compound; symmetry; functional; remark; result; experiment
K6O2S; P-31m, No. 162; r²SCAN; -; E_form -1.14 eV/atom; -
CdZrNi2; P4/mmm, No. 123; GGA-PBEsol; -; "second-order elastic constant C13 97.05 GPa; second-order elastic constant C33 177.2 GPa; second-order elastic constant C44 50.27 GPa; free-carrier plasma energy averaged over all directions 4.800 eV; intraband plasma frequency ω_p (E ∥ ab) 4.817 eV; Drude ħω_p (c-axis component) 4.766 eV"; -
HfZrTiTe6; R3, No. 146; r2SCAN+D3(BJ); -; average volume per atom 29.6 Å3/atom; -
ZnTiO3; Cmc21; r2SCAN+D3(BJ); doubtful: it includes the strain energy of another functional's geometry; E_form -2.62 eV/atom; ZnTiO3 (R-3): formation enthalpy = -309.1 kcal/mol, or -2.681 eV/atom (298 K)